Compound  Space group  Theory  Remark  E_mix (ref. FeRh4ZnPb2 and FeRh4ZnSn2, both P4/mmm) [meV atom⁻¹]
FeRh4ZnSnPb  I-4m2  BEEF-vdW  doubtful: it includes the strain energy of another functional's geometry  1.952